Calculated properties

1. cubic Y2O3, scandium-for-yttrium substitution (ScY), at the Y site with 6 O neighbors (average distance 2.28 Å), spin moment 1 μB in the +1 charge state and 0 μB in the 0 charge state: DD-r2SCAN (remark: the host also self-traps holes; such values missed their lab check) optical ionization energy (vertical) for hole detrapping from charge +1 2.45 eV
2. rhombohedral LaAlO3 (R-3c, rhombohedral), manganese-for-aluminum substitution (MnAl), spin magnetic moments of 4 and 5 μB in charge states 0 and -1, respectively: r2SCAN (remark: such energies were too low in their lab check) vertical excitation energy from the defect level to the CBM, initial charge state -1 2.53 eV, photon energy of vertical emission on hole capture at charge -1, if radiative 1.86 eV, optical ionization energy (vertical) for hole detrapping from charge 0 4.38 eV
3. wurtzite GaN, fluorine-for-nitrogen substitution neighboring a hydrogen interstitial defect (F_N–H_i), spin magnetic moments of 0 and 1 μB in charge states +3 and +2, respectively: HSE06 (remark: one charge is never the lowest (negative U); the pair isn't bound at some charges; such energies were too low in their lab check) vertical excitation energy from the defect level to the CBM, initial charge state +2 1.85 eV, photon energy of vertical emission on hole capture at charge +2, if radiative 1.37 eV
4. monoclinic HfO2, tungsten-for-hafnium substitution neighboring a hydrogen interstitial defect (W_Hf–H_i), total magnetization (μB): 2 for q = -1, 1 for q = -2, metastable minimum for q = -2: HISS (remark: such values missed their lab check) vertical excitation energy from the defect level to the CBM, initial charge state -2 1.50 eV